Relaxed structures from a DFT study of Si at the Σ7 (111) twist grain boundary in fcc Cu

They can include metastable forms and reference structures, such as a clean host or a free molecule. Learned potentials proposed many of the starting structures, and made any amorphous part.

A periodic cell (Cu272Si), relaxed in r2SCAN with the first 42 atoms held:
273
Lattice="10.0342 5.7932 0 -10.0342 5.7932 0 0.9193 1.8469 27.0566" pbc="T T T"
Cu -2.649 2.04 0.041
Cu -4.966 2.892 0.038
Cu 1.723 2.892 0.038
Cu -0.711 3.716 0.015
Cu 5.978 3.716 0.015
Cu -7.898 6.226 0.034
Cu -1.209 6.226 0.034
Cu 5.481 6.226 0.034
Cu -5.994 7.833 0.041
Cu 0.696 7.833 0.041
Cu -1.621 8.685 0.038
Cu 2.634 9.509 0.015
Cu -0.296 1.278 0.087
Cu -3.052 4.601 0.088
Cu 3.637 4.601 0.088
Cu -5.489 5.315 0.107
Cu 1.201 5.315 0.107
Cu 7.89 5.315 0.107
Cu -3.64 7.071 0.087
Cu 3.049 7.071 0.087
Cu 0.293 10.394 0.088
Cu 1.228 2.668 24.914
Cu -2.705 5.989 24.91
Cu 3.984 5.988 24.91
Cu -4.551 7.746 24.891
Cu 2.138 7.746 24.891
Cu 8.828 7.746 24.891
Cu -2.117 8.461 24.914
Cu 4.572 8.461 24.914
Cu 0.64 11.782 24.91
Cu 3.565 3.552 24.982
Cu -0.69 4.374 24.962
Cu -5.063 5.232 24.956
Cu 1.626 5.232 24.956
Cu -6.964 6.836 24.963
Cu -0.274 6.836 24.963
Cu 6.415 6.836 24.963
Cu 0.22 9.345 24.982
Cu 6.91 9.345 24.982
Cu -4.034 10.167 24.962
Cu 2.655 10.167 24.962
Cu -1.718 11.024 24.956
Cu 2.632 1.783 2.12
Cu 0.25 2.628 2.112
Cu -2.139 3.432 2.109
Cu 4.551 3.431 2.108
Cu -4.522 4.262 2.134
Cu 2.168 4.262 2.135
Cu -6.94 5.094 2.115
Cu -0.25 5.094 2.116
Cu 6.439 5.094 2.116
Cu -9.316 5.939 2.131
Cu -2.626 5.939 2.131
Cu 4.063 5.939 2.131
Cu -5.022 6.747 2.133
Cu 1.668 6.747 2.134
Cu 8.357 6.746 2.134
Cu -0.712 7.576 2.12
Cu 5.977 7.576 2.12
Cu -3.094 8.422 2.112
Cu 3.595 8.421 2.112
Cu 1.206 9.225 2.108
Cu -1.177 10.055 2.135
Cu 1.199 1.51 4.185
Cu -1.189 2.332 4.182
Cu -3.576 3.156 4.185
Cu 3.114 3.156 4.185
Cu -5.97 3.989 4.183
Cu 0.72 3.99 4.184
Cu -1.672 4.813 4.181
Cu 5.017 4.812 4.181
Cu -4.058 5.642 4.19
Cu 2.632 5.642 4.192
Cu 9.322 5.641 4.191
Cu -6.45 6.467 4.185
Cu 0.24 6.467 4.186
Cu 6.928 6.467 4.185
Cu -2.146 7.302 4.183
Cu 4.543 7.302 4.184
Cu -4.533 8.125 4.181
Cu 2.157 8.125 4.182
Cu -0.23 8.948 4.185
Cu -2.624 9.782 4.184
Cu 1.673 10.606 4.18
Cu -0.237 1.224 6.246
Cu 1.674 2.88 6.249
Cu -0.717 3.707 6.246
Cu -3.106 4.531 6.247
Cu 3.584 4.532 6.249
Cu -5.493 5.361 6.249
Cu 7.886 5.361 6.248
Cu -7.884 6.188 6.244
Cu -1.194 6.188 6.244
Cu 5.494 6.188 6.245
Cu -3.582 7.017 6.246
Cu 3.107 7.017 6.25
Cu -5.97 7.842 6.248
Cu 7.407 7.842 6.249
Cu -1.671 8.67 6.247
Cu 5.017 8.671 6.247
Cu -4.061 9.5 6.245
Cu 2.628 9.499 6.246
Cu 0.241 10.323 6.249
Cu 1.197 5.362 6.253
Cu 0.72 7.841 6.251
Cu 0.234 2.6 8.308
Cu -2.155 3.423 8.312
Cu 4.535 3.422 8.312
Cu -4.541 4.247 8.31
Cu 2.15 4.252 8.319
Cu -6.927 5.082 8.307
Cu -0.238 5.082 8.309
Cu 6.452 5.081 8.307
Cu -2.63 5.906 8.303
Cu 4.058 5.906 8.309
Cu -5.015 6.735 8.313
Cu 1.677 6.735 8.322
Cu 8.364 6.736 8.311
Cu -7.408 7.56 8.308
Cu -0.718 7.559 8.309
Cu 5.967 7.559 8.311
Cu -3.112 8.392 8.309
Cu 3.576 8.393 8.312
Cu 1.193 9.212 8.318
Cu -1.196 10.04 8.309
Cu 0.715 11.7 8.302
Cu 1.18 1.494 10.358
Cu -1.201 2.325 10.384
Cu -3.593 3.125 10.379
Cu 3.095 3.127 10.38
Cu 0.714 3.975 10.373
Cu -1.668 4.8 10.362
Cu 5.021 4.797 10.356
Cu -4.061 5.61 10.364
Cu 2.633 5.622 10.393
Cu -6.437 6.455 10.376
Cu 0.25 6.456 10.376
Cu 6.944 6.456 10.371
Cu -2.166 7.288 10.358
Cu 4.517 7.285 10.369
Cu -4.549 8.115 10.386
Cu 2.147 8.108 10.407
Cu -0.25 8.922 10.378
Cu -2.632 9.767 10.374
Cu 4.059 9.768 10.371
Cu 1.675 10.595 10.355
Cu -0.717 11.405 10.363
Cu -3.055 4.472 12.411
Cu 3.64 4.463 12.405
Cu -7.888 6.232 12.383
Cu -1.207 6.227 12.383
Cu 5.506 6.214 12.364
Cu -3.633 6.947 12.408
Cu 9.748 6.948 12.408
Cu 4.969 8.661 12.44
Cu 2.643 9.527 12.431
Cu 0.29 10.271 12.409
Cu 1.62 2.864 12.456
Cu -0.695 3.713 12.454
Cu -5.48 5.331 12.463
Cu 1.199 5.326 12.454
Cu 7.902 5.329 12.462
Cu 3.065 6.955 12.507
Cu -5.977 7.832 12.478
Cu 0.693 7.836 12.469
Cu 7.404 7.835 12.477
Cu -1.728 8.657 12.456
Cu -4.037 9.505 12.454
Cu 0.275 1.651 14.64
Cu 2.639 2.413 14.597
Cu -1.747 3.26 14.588
Cu 0.698 4.083 14.57
Cu -3.65 4.968 14.635
Cu 3.044 4.986 14.627
Cu -5.5 6.579 14.59
Cu 1.202 6.599 14.583
Cu 7.883 6.587 14.589
Cu -3.068 7.444 14.638
Cu -0.71 8.206 14.598
Cu 5.967 8.188 14.596
Cu -5.085 9.05 14.589
Cu 1.616 9.05 14.579
Cu -2.657 9.881 14.569
Cu 4.04 9.852 14.566
Cu -0.303 10.759 14.636
Cu -1.21 5.689 14.664
Cu 5.458 5.694 14.66
Si 3.624 7.442 14.708
Cu 2.127 11.481 14.666
Cu -0.268 3.003 16.667
Cu 2.125 3.81 16.662
Cu -2.18 4.639 16.689
Cu 4.511 4.622 16.699
Cu -6.455 5.472 16.675
Cu 0.237 5.469 16.672
Cu 6.926 5.471 16.672
Cu -4.078 6.318 16.682
Cu 2.612 6.312 16.691
Cu 9.306 6.314 16.684
Cu -8.373 7.128 16.69
Cu -1.686 7.122 16.688
Cu 5.007 7.122 16.696
Cu -5.993 7.949 16.677
Cu 0.684 7.955 16.683
Cu 7.391 7.951 16.678
Cu -3.607 8.797 16.666
Cu 3.078 8.797 16.665
Cu -1.221 9.605 16.663
Cu 5.482 9.616 16.678
Cu 1.163 10.432 16.691
Cu 1.171 2.717 18.739
Cu -3.129 3.537 18.749
Cu 3.557 3.539 18.749
Cu -0.737 4.37 18.743
Cu 5.955 4.373 18.745
Cu -5.033 5.2 18.744
Cu 1.657 5.198 18.741
Cu -2.648 6.024 18.748
Cu -0.257 6.849 18.747
Cu -6.947 6.853 18.747
Cu 6.433 6.85 18.745
Cu -4.56 7.687 18.741
Cu 2.131 7.686 18.745
Cu 8.822 7.684 18.742
Cu -2.17 8.51 18.738
Cu 4.517 8.51 18.744
Cu 0.217 9.334 18.747
Cu 2.611 10.165 18.74
Cu -1.685 10.991 18.741
Cu 0.699 11.819 18.75
Cu 4.043 6.024 18.756
Cu -1.694 3.264 20.811
Cu 0.7 4.099 20.806
Cu -3.602 4.92 20.814
Cu 3.087 4.921 20.817
Cu -1.216 5.745 20.811
Cu 5.475 5.745 20.815
Cu -5.519 6.581 20.808
Cu 1.171 6.58 20.809
Cu 7.861 6.579 20.807
Cu -3.127 7.406 20.803
Cu 3.563 7.405 20.811
Cu 10.252 7.406 20.804
Cu -7.433 8.233 20.814
Cu -0.741 8.233 20.812
Cu 5.948 8.232 20.815
Cu -5.039 9.059 20.811
Cu 1.652 9.059 20.812
Cu -2.644 9.892 20.807
Cu 4.045 9.891 20.809
Cu -0.257 10.715 20.814
Cu 2.13 11.539 20.811
Cu -0.245 3 22.861
Cu 2.136 3.829 22.888
Cu -2.163 4.632 22.885
Cu 4.526 4.632 22.886
Cu 0.218 5.478 22.876
Cu 6.908 5.478 22.877
Cu -4.09 6.308 22.863
Cu 2.598 6.307 22.865
Cu -8.385 7.116 22.867
Cu -1.695 7.117 22.867
Cu 4.995 7.116 22.87
Cu -6.008 7.961 22.881
Cu 0.681 7.961 22.881
Cu 7.371 7.96 22.881
Cu -3.591 8.793 22.861
Cu 3.099 8.794 22.864
Cu -1.208 9.623 22.887
Cu 5.482 9.623 22.889
Cu 1.182 10.427 22.886
Cu 3.563 11.272 22.876
Cu -0.745 12.101 22.863

A slab (Cu272Si), relaxed in r2SCAN with the first 42 atoms held:
273
Lattice="10.0342 5.7932 0 -10.0342 5.7932 0 0 0 37.83" pbc="T T F"
Cu -1.196 1.985 16.758
Cu 1.238 2.7 16.771
Cu -3.12 3.577 16.845
Cu 3.57 3.576 16.845
Cu -7.377 4.401 16.824
Cu -0.688 4.401 16.824
Cu 6.002 4.401 16.824
Cu -5.055 5.263 16.818
Cu 1.634 5.263 16.818
Cu 8.324 5.262 16.818
Cu -9.389 6.02 16.764
Cu -2.7 6.02 16.764
Cu 3.989 6.02 16.764
Cu -6.956 6.858 16.823
Cu -0.267 6.858 16.823
Cu 6.422 6.858 16.823
Cu -4.541 7.778 16.758
Cu 2.148 7.778 16.758
Cu -2.107 8.493 16.771
Cu 4.583 8.493 16.771
Cu 0.225 9.37 16.845
Cu -6.488 5.548 18.933
Cu 0.201 5.548 18.933
Cu 6.891 5.547 18.933
Cu -1.233 1.346 19.019
Cu -3.642 2.269 18.954
Cu 3.047 2.269 18.954
Cu 0.613 3.101 19.006
Cu -1.733 3.868 18.957
Cu 4.956 3.868 18.957
Cu -4.057 4.72 18.957
Cu 2.633 4.72 18.957
Cu -8.827 6.426 19.011
Cu -2.138 6.426 19.011
Cu 4.552 6.426 19.011
Cu -4.577 7.139 19.019
Cu 2.112 7.139 19.019
Cu -0.297 8.062 18.954
Cu -2.732 8.894 19.006
Cu 3.957 8.894 19.006
Cu 1.612 9.661 18.957
Cu -0.712 10.513 18.957
Cu 0.216 1.64 6.509
Cu -4.085 2.468 6.51
Cu 2.605 2.468 6.51
Cu -1.696 3.295 6.51
Cu 4.994 3.295 6.51
Cu -5.996 4.123 6.51
Cu 0.694 4.123 6.51
Cu -3.607 4.95 6.509
Cu 3.083 4.95 6.51
Cu -7.907 5.778 6.51
Cu -1.217 5.778 6.51
Cu 5.472 5.778 6.51
Cu -5.518 6.605 6.51
Cu 1.171 6.605 6.51
Cu 7.861 6.606 6.51
Cu -3.129 7.433 6.509
Cu 3.561 7.433 6.509
Cu -0.74 8.261 6.51
Cu 1.649 9.088 6.51
Cu -2.651 9.916 6.51
Cu -0.262 10.744 6.51
Cu -0.74 0.535 8.552
Cu 1.649 1.362 8.552
Cu -2.652 2.19 8.553
Cu -0.262 3.017 8.552
Cu -4.562 3.845 8.553
Cu 2.128 3.845 8.553
Cu -2.174 4.672 8.553
Cu 4.516 4.672 8.553
Cu -6.474 5.5 8.554
Cu 0.216 5.5 8.554
Cu 6.905 5.5 8.554
Cu -4.085 6.328 8.552
Cu 2.605 6.328 8.552
Cu -1.696 7.156 8.552
Cu 4.994 7.156 8.552
Cu -5.996 7.983 8.553
Cu 0.693 7.983 8.553
Cu -3.607 8.811 8.552
Cu 3.083 8.81 8.552
Cu -1.218 9.639 8.554
Cu 1.172 10.465 8.553
Cu -1.216 1.912 10.608
Cu 1.174 2.74 10.608
Cu -3.127 3.567 10.612
Cu 3.563 3.567 10.612
Cu -7.427 4.393 10.61
Cu -0.737 4.393 10.61
Cu 5.952 4.394 10.611
Cu -5.037 5.224 10.61
Cu 1.652 5.224 10.61
Cu 8.342 5.224 10.61
Cu -9.338 6.049 10.608
Cu -2.649 6.049 10.608
Cu 4.041 6.049 10.608
Cu -6.951 6.878 10.61
Cu -0.262 6.878 10.61
Cu 6.428 6.878 10.611
Cu -4.561 7.705 10.608
Cu 2.128 7.705 10.608
Cu -2.171 8.534 10.608
Cu 4.518 8.534 10.608
Cu 0.218 9.36 10.612
Cu 0.221 1.641 12.666
Cu -4.082 2.471 12.676
Cu 2.607 2.47 12.676
Cu -1.69 3.293 12.675
Cu 4.999 3.293 12.675
Cu -5.986 4.127 12.672
Cu 0.703 4.127 12.672
Cu -3.599 4.952 12.676
Cu 3.091 4.951 12.676
Cu -7.902 5.774 12.673
Cu -1.213 5.774 12.673
Cu 5.477 5.774 12.673
Cu -5.517 6.609 12.673
Cu 1.172 6.609 12.673
Cu 7.862 6.609 12.672
Cu -3.124 7.434 12.666
Cu 3.566 7.434 12.666
Cu -0.737 8.264 12.677
Cu 1.654 9.086 12.676
Cu -2.641 9.92 12.673
Cu -0.254 10.745 12.676
Cu -0.742 0.544 14.723
Cu 1.656 1.352 14.726
Cu -2.657 2.195 14.746
Cu -0.24 3.027 14.724
Cu -4.546 3.859 14.748
Cu 2.143 3.859 14.749
Cu -2.158 4.66 14.746
Cu 4.532 4.661 14.745
Cu -6.467 5.504 14.738
Cu 0.223 5.504 14.738
Cu 6.913 5.505 14.738
Cu -4.087 6.337 14.724
Cu 2.603 6.337 14.723
Cu -1.689 7.145 14.726
Cu 5.001 7.145 14.726
Cu -6.002 7.988 14.746
Cu 0.687 7.988 14.745
Cu -3.584 8.82 14.724
Cu 3.105 8.82 14.724
Cu -1.201 9.652 14.748
Cu 1.187 10.454 14.746
Cu -3.146 3.61 21.041
Cu 3.543 3.612 21.039
Cu -5.53 4.453 21.03
Cu 1.16 4.455 21.032
Cu -7.918 5.257 21.031
Cu -1.226 5.257 21.03
Cu 5.462 5.258 21.03
Cu -6.03 6.92 21.032
Cu 0.661 6.922 21.035
Cu 7.35 6.921 21.036
Cu 0.2 9.405 21.041
Cu -2.183 10.248 21.031
Cu -0.267 0.297 21.056
Cu 1.629 1.973 21.053
Cu -0.767 2.779 21.055
Cu -3.612 6.089 21.052
Cu 3.076 6.09 21.056
Cu -1.714 7.766 21.051
Cu 4.974 7.764 21.054
Cu -4.112 8.572 21.051
Cu 2.577 8.571 21.054
Cu 0.196 1.677 23.117
Cu -2.197 2.501 23.111
Cu -4.582 3.335 23.106
Cu 2.106 3.338 23.106
Cu -6.969 4.156 23.103
Cu -0.279 4.159 23.107
Cu 6.41 4.16 23.102
Cu -2.666 4.984 23.105
Cu 4.022 4.986 23.107
Cu -5.061 5.816 23.099
Cu 1.629 5.818 23.11
Cu 8.318 5.817 23.108
Cu -7.453 6.64 23.102
Cu -0.76 6.641 23.103
Cu 5.927 6.641 23.108
Cu -3.148 7.471 23.108
Cu 3.541 7.469 23.119
Cu -5.543 8.296 23.102
Cu 1.149 8.295 23.113
Cu -1.235 9.131 23.106
Cu 0.678 10.777 23.111
Cu -1.24 1.396 25.18
Cu -3.631 2.223 25.177
Cu 3.058 2.225 25.166
Cu 0.673 3.053 25.178
Cu -1.717 3.88 25.175
Cu 4.971 3.879 25.167
Cu -4.106 4.706 25.167
Cu 2.584 4.707 25.175
Cu -6.495 5.532 25.164
Cu 0.194 5.536 25.175
Cu 6.883 5.533 25.175
Cu -8.883 6.361 25.178
Cu -2.192 6.364 25.168
Cu 4.494 6.361 25.179
Cu -4.585 7.189 25.161
Cu 2.105 7.19 25.183
Cu -0.285 8.018 25.176
Cu -2.67 8.847 25.169
Cu 4.018 8.846 25.178
Cu 1.629 9.671 25.178
Cu -0.76 10.501 25.177
Cu -0.285 0.29 27.245
Cu 1.625 1.946 27.242
Cu -0.766 2.774 27.245
Cu -3.156 3.6 27.24
Cu 3.535 3.599 27.241
Cu -5.541 4.429 27.241
Cu 1.147 4.429 27.246
Cu -7.928 5.253 27.24
Cu -1.243 5.259 27.24
Cu 5.444 5.253 27.24
Cu -3.629 6.081 27.221
Cu 3.058 6.082 27.246
Cu -6.024 6.91 27.219
Cu 0.667 6.912 27.245
Cu 7.356 6.908 27.244
Cu -1.722 7.739 27.243
Cu 4.969 7.738 27.246
Cu -4.108 8.569 27.221
Cu 2.583 8.567 27.246
Cu 0.191 9.393 27.246
Cu -2.197 10.22 27.241
Cu 0.189 1.667 29.305
Cu -2.201 2.49 29.303
Cu -4.588 3.329 29.309
Cu 2.109 3.315 29.309
Cu -0.285 4.148 29.303
Cu -6.969 4.154 29.309
Cu 6.404 4.153 29.292
Cu -2.672 4.971 29.291
Cu 4.015 4.965 29.309
Cu -5.06 5.815 29.282
Cu 1.621 5.804 29.302
Cu 8.316 5.803 29.304
Cu -7.461 6.628 29.292
Cu -0.775 6.633 29.309
Cu 5.923 6.631 29.303
Cu -3.168 7.456 29.284
Cu 3.535 7.453 29.303
Cu -5.535 8.274 29.282
Cu 1.149 8.287 29.302
Cu -1.251 9.11 29.309
Cu 0.668 10.765 29.303
Cu -1.242 1.386 31.344
Cu -3.634 2.229 31.344
Cu 0.684 3.036 31.344
Cu -1.718 3.871 31.339
Cu 2.579 4.696 31.341
Cu 0.179 5.526 31.343
Cu 6.879 5.524 31.341
Cu -8.887 6.349 31.34
Cu 4.497 6.339 31.344
Cu 2.103 7.179 31.344
Cu -0.286 8.008 31.341
Cu 4.015 8.833 31.342
Cu 1.633 9.671 31.343
Cu -0.777 10.479 31.343
Cu 3.089 2.2 31.36
Cu 4.976 3.837 31.359
Cu -4.113 4.73 31.359
Cu -6.474 5.544 31.359
Cu -2.228 6.361 31.36
Si -4.588 7.178 31.364
Cu -2.703 8.814 31.36

A slab (Cu272Si), relaxed in r2SCAN with the first 42 atoms held:
273
Lattice="10.0342 5.7932 0 -10.0342 5.7932 0 0 0 37.83" pbc="T T F"
Cu -1.196 1.985 16.758
Cu 1.238 2.7 16.771
Cu -3.12 3.577 16.845
Cu 3.57 3.576 16.845
Cu -7.377 4.401 16.824
Cu -0.688 4.401 16.824
Cu 6.002 4.401 16.824
Cu -5.055 5.263 16.818
Cu 1.634 5.263 16.818
Cu 8.324 5.262 16.818
Cu -9.389 6.02 16.764
Cu -2.7 6.02 16.764
Cu 3.989 6.02 16.764
Cu -6.956 6.858 16.823
Cu -0.267 6.858 16.823
Cu 6.422 6.858 16.823
Cu -4.541 7.778 16.758
Cu 2.148 7.778 16.758
Cu -2.107 8.493 16.771
Cu 4.583 8.493 16.771
Cu 0.225 9.37 16.845
Cu -6.488 5.548 18.933
Cu 0.201 5.548 18.933
Cu 6.891 5.547 18.933
Cu -1.233 1.346 19.019
Cu -3.642 2.269 18.954
Cu 3.047 2.269 18.954
Cu 0.613 3.101 19.006
Cu -1.733 3.868 18.957
Cu 4.956 3.868 18.957
Cu -4.057 4.72 18.957
Cu 2.633 4.72 18.957
Cu -8.827 6.426 19.011
Cu -2.138 6.426 19.011
Cu 4.552 6.426 19.011
Cu -4.577 7.139 19.019
Cu 2.112 7.139 19.019
Cu -0.297 8.062 18.954
Cu -2.732 8.894 19.006
Cu 3.957 8.894 19.006
Cu 1.612 9.661 18.957
Cu -0.712 10.513 18.957
Cu 0.214 1.639 6.507
Cu -4.087 2.466 6.508
Cu 2.603 2.466 6.508
Cu -1.698 3.294 6.508
Cu 4.992 3.294 6.508
Cu -5.998 4.122 6.509
Cu 0.692 4.122 6.509
Cu -3.609 4.949 6.508
Cu 3.081 4.949 6.508
Cu -7.909 5.776 6.509
Cu -1.22 5.777 6.509
Cu 5.47 5.777 6.509
Cu -5.52 6.604 6.509
Cu 1.169 6.604 6.509
Cu 7.859 6.604 6.508
Cu -3.131 7.432 6.507
Cu 3.558 7.432 6.508
Cu -0.742 8.26 6.508
Cu 1.647 9.087 6.508
Cu -2.653 9.915 6.508
Cu -0.264 10.742 6.508
Cu -0.742 0.533 8.551
Cu 1.647 1.361 8.551
Cu -2.654 2.188 8.552
Cu -0.264 3.016 8.551
Cu -4.564 3.844 8.552
Cu 2.125 3.844 8.552
Cu -2.175 4.671 8.552
Cu 4.514 4.671 8.552
Cu -6.476 5.499 8.553
Cu 0.213 5.499 8.553
Cu 6.903 5.499 8.553
Cu -4.087 6.326 8.551
Cu 2.603 6.326 8.551
Cu -1.698 7.154 8.551
Cu 4.992 7.154 8.551
Cu -5.999 7.982 8.552
Cu 0.69 7.982 8.552
Cu -3.609 8.809 8.551
Cu 3.08 8.809 8.551
Cu -1.22 9.637 8.552
Cu 1.169 10.464 8.552
Cu -1.218 1.911 10.607
Cu 1.172 2.739 10.608
Cu -3.129 3.566 10.611
Cu 3.56 3.566 10.611
Cu -7.429 4.392 10.61
Cu -0.739 4.392 10.61
Cu 5.95 4.392 10.61
Cu -5.039 5.222 10.609
Cu 1.65 5.223 10.609
Cu 8.34 5.223 10.609
Cu -9.34 6.048 10.607
Cu -2.651 6.048 10.607
Cu 4.039 6.048 10.608
Cu -6.953 6.877 10.61
Cu -0.264 6.877 10.61
Cu 6.426 6.877 10.61
Cu -4.563 7.704 10.607
Cu 2.126 7.704 10.607
Cu -2.173 8.532 10.607
Cu 4.517 8.533 10.608
Cu 0.216 9.359 10.611
Cu 0.22 1.64 12.666
Cu -4.083 2.47 12.676
Cu 2.606 2.47 12.676
Cu -1.692 3.292 12.675
Cu 4.998 3.292 12.675
Cu -5.988 4.126 12.672
Cu 0.702 4.126 12.672
Cu -3.6 4.951 12.675
Cu 3.089 4.951 12.676
Cu -7.904 5.774 12.672
Cu -1.214 5.773 12.672
Cu 5.475 5.773 12.672
Cu -5.518 6.608 12.672
Cu 1.171 6.608 12.672
Cu 7.861 6.608 12.672
Cu -3.125 7.433 12.666
Cu 3.564 7.433 12.666
Cu -0.739 8.263 12.676
Cu 1.653 9.085 12.675
Cu -2.643 9.919 12.672
Cu -0.255 10.744 12.676
Cu -0.742 0.544 14.723
Cu 1.655 1.351 14.726
Cu -2.658 2.194 14.745
Cu -0.24 3.026 14.723
Cu -4.547 3.859 14.748
Cu 2.143 3.859 14.748
Cu -2.159 4.66 14.745
Cu 4.531 4.66 14.746
Cu -6.467 5.504 14.737
Cu 0.222 5.504 14.738
Cu 6.912 5.504 14.737
Cu -4.087 6.337 14.723
Cu 2.602 6.337 14.723
Cu -1.689 7.144 14.726
Cu 5 7.144 14.726
Cu -6.003 7.988 14.745
Cu 0.687 7.987 14.746
Cu -3.585 8.82 14.724
Cu 3.104 8.819 14.724
Cu -1.202 9.652 14.748
Cu 1.186 10.453 14.745
Cu -3.146 3.61 21.041
Cu 3.544 3.609 21.041
Cu -5.529 4.452 21.032
Cu 1.161 4.452 21.032
Cu -7.917 5.256 21.03
Cu -1.227 5.256 21.031
Cu 5.462 5.256 21.03
Cu -6.029 6.919 21.034
Cu 0.661 6.919 21.035
Cu 7.349 6.92 21.035
Cu 0.2 9.403 21.039
Cu -2.185 10.246 21.03
Cu -0.267 0.295 21.055
Cu 1.63 1.971 21.054
Cu -0.767 2.777 21.053
Cu -3.612 6.087 21.055
Cu 3.078 6.088 21.054
Cu -1.715 7.763 21.052
Cu 4.975 7.764 21.053
Cu -4.112 8.57 21.053
Cu 2.578 8.57 21.053
Cu 0.196 1.674 23.114
Cu -2.198 2.499 23.107
Cu -4.582 3.334 23.108
Cu 2.107 3.334 23.11
Cu -6.969 4.156 23.105
Cu -0.279 4.156 23.104
Cu 6.411 4.156 23.103
Cu -2.666 4.982 23.109
Cu 4.022 4.982 23.108
Cu -5.061 5.813 23.105
Cu 1.629 5.815 23.105
Cu 8.318 5.814 23.105
Cu -7.451 6.638 23.104
Cu -0.762 6.638 23.104
Cu 5.927 6.637 23.106
Cu -3.148 7.467 23.114
Cu 3.542 7.468 23.114
Cu -5.542 8.292 23.108
Cu 1.148 8.293 23.108
Cu -1.237 9.127 23.104
Cu 0.678 10.775 23.107
Cu -1.241 1.394 25.172
Cu -3.63 2.219 25.173
Cu 3.062 2.219 25.176
Cu 0.673 3.047 25.178
Cu -1.716 3.873 25.174
Cu 4.973 3.875 25.171
Cu -4.103 4.703 25.175
Cu 2.585 4.705 25.176
Cu -6.493 5.529 25.173
Cu 0.194 5.528 25.169
Cu 6.884 5.529 25.174
Cu -8.881 6.358 25.172
Cu -2.192 6.358 25.179
Cu 4.495 6.358 25.176
Cu -4.584 7.183 25.173
Cu 2.108 7.186 25.172
Cu -0.284 8.013 25.172
Cu -2.671 8.841 25.174
Cu 4.019 8.842 25.176
Cu 1.628 9.667 25.176
Cu -0.761 10.497 25.172
Cu -0.281 0.302 27.228
Cu 1.628 1.941 27.245
Cu -0.765 2.77 27.245
Cu -3.153 3.593 27.242
Cu 3.535 3.597 27.243
Cu -5.542 4.424 27.241
Cu 1.146 4.42 27.244
Cu -7.93 5.249 27.241
Cu -1.243 5.249 27.241
Cu 5.448 5.251 27.241
Cu -3.631 6.077 27.24
Cu 3.061 6.079 27.244
Cu -6.022 6.902 27.243
Cu 0.679 6.893 27.228
Cu 7.356 6.906 27.239
Cu -1.719 7.736 27.246
Cu 4.968 7.734 27.243
Cu -4.126 8.556 27.229
Cu 2.581 8.562 27.24
Cu 0.187 9.387 27.244
Cu -2.195 10.213 27.243
Cu 0.188 1.658 29.305
Cu -2.199 2.481 29.302
Cu -4.587 3.314 29.301
Cu 2.102 3.315 29.305
Cu -6.976 4.145 29.305
Cu -0.287 4.148 29.304
Cu 6.411 4.138 29.298
Cu -2.674 4.969 29.304
Cu 4.019 4.966 29.304
Cu -5.06 5.8 29.303
Cu 1.625 5.801 29.305
Cu 8.31 5.787 29.298
Cu -7.459 6.621 29.304
Cu -0.766 6.633 29.3
Cu 5.923 6.623 29.305
Cu -3.144 7.454 29.3
Cu 3.53 7.455 29.304
Cu -5.541 8.277 29.304
Cu 1.139 8.288 29.298
Si -1.243 9.108 29.294
Cu 0.661 10.758 29.297
Cu -1.24 1.378 31.348
Cu -3.629 2.211 31.346
Cu 3.057 2.207 31.347
Cu 0.67 3.039 31.346
Cu -1.718 3.863 31.346
Cu 4.974 3.861 31.347
Cu -4.111 4.692 31.346
Cu 2.583 4.691 31.347
Cu -6.497 5.522 31.346
Cu 0.192 5.524 31.348
Cu -8.89 6.345 31.348
Cu 4.49 6.346 31.346
Cu -4.584 7.177 31.348
Cu 2.1 7.175 31.347
Cu -0.292 8.009 31.339
Cu -2.665 8.831 31.34
Cu 4.016 8.828 31.346
Cu -0.768 10.475 31.339
Cu 6.875 5.527 31.365
Cu -2.2 6.338 31.366
Cu 1.635 9.66 31.365
